Computed values

When surface-bound HCN on silicon-terminated NbSi2(10-12) is calculated with detailed balance with unit sticking on RPBE//rev-vdW-DF2 (remark: the same calculation in rev-vdW-DF2 missed its lab check on binding energies), the log10(k_des/s⁻¹) at 200 °C is 3.6, the log10(k_des/s⁻¹) at 300 °C is 6.0 and the log10(k_des/s⁻¹) at 400 °C is 7.7.